r²SCAN run on SrPd₄GaSn₂ (No. 166) finished: energy of formation = -0.6 eV per atom
r²SCAN run on ZnAtO₃(OH) (No. 9) finished: energy of formation = -0.8 eV per atom
r2SCAN+rVV10 run on RbAg₂BrCl₂ (No. 11) finished: energy of formation = -1.1 eV per atom
r2SCAN+rVV10 run on CsLa₂CuSe₃S (No. 63) finished: energy of formation = -1.9 eV per atom
r2SCAN+rVV10 run on Rb₂CaCl₃F (No. 71) finished: energy of formation = -2.8 eV per atom
r²SCAN run on Co₃IrSi₂ (No. 26) finished: energy of formation = -0.4 eV per atom
r²SCAN run on Sr2LaAu (P4mm) finished: energy of formation = -0.4 eV per atom
r2SCAN+rVV10 run on CaLaBiO (No. 129) finished: energy of formation = -2.2 eV per atom
r²SCAN run on Ca₂NiIr₃Si₄ (No. 115) finished: energy of formation = -0.9 eV per atom
r²SCAN run on La₂Ni₂Pd₅In (No. 127) finished: energy of formation = -0.7 eV per atom
r²SCAN run on La2Mg4PdAu (Amm2) finished: energy of formation = -0.5 eV per atom
r2SCAN+rVV10 run on Cu₃I₂Cl (No. 44) finished: energy of formation = -0.3 eV per atom
r²SCAN run on Pt₆InSn (No. 123) finished: energy of formation = -0.4 eV per atom
r2SCAN+rVV10 run on Hg₂PaBr₄ (No. 12) finished: energy of formation = -1.1 eV per atom
r²SCAN run on Y₂CTe (No. 166) finished: energy of formation = -1.1 eV per atom
r2SCAN+rVV10 run on Na₂PuSbTe₄ (No. 10) finished: energy of formation = -0.9 eV per atom
r²SCAN run on Fe₃CoAs₄ (No. 6) finished: energy of formation = -0.1 eV per atom
r2SCAN+rVV10 run on Bi3Se3S (P21/m) finished: energy of formation = -0.3 eV per atom
r²SCAN run on YTaRh2Sb2 (Pmn21) finished: energy of formation = -0.9 eV per atom
r²SCAN run on YNiRh (No. 74) finished: energy of formation = -0.6 eV per atom
r2SCAN+rVV10 run on K2La2USe6 (C2/m) finished: energy of formation = -1.9 eV per atom
r²SCAN run on hafnium indium carbide (No. 160) finished: energy of formation = -0.8 eV per atom
r²SCAN run on Ca₂Ni₁₅Al₂ (No. 166) finished: energy of formation = -0.2 eV per atom
r²SCAN run on EuTiV₂O₈ (No. 5) finished: energy of formation = -3.0 eV per atom
r2SCAN+rVV10 run on KCeThTe₆ (No. 38) finished: energy of formation = -1.3 eV per atom
r²SCAN run on Tl2Pd3PtS6 (P-3m1) finished: energy of formation = -0.5 eV per atom
r²SCAN run on Y4Ga2O (I4/mmm) finished: energy of formation = -1.3 eV per atom
r²SCAN run on NiRh₂ (No. 63) finished: energy of formation = 0.0 eV per atom
r2SCAN+U run on CsInPu₂Cl₈ (No. 10) finished: energy of formation = -2.1 eV per atom
r2SCAN+rVV10 run on Cs₂SeS₄ (No. 12) finished: energy of formation = -0.7 eV per atom
r2SCAN+rVV10 run on CsKBr₂F₂ (No. 107) finished: energy of formation = -2.0 eV per atom
r²SCAN run on CuMn₂GeS₄ (No. 121) finished: energy of formation = -0.7 eV per atom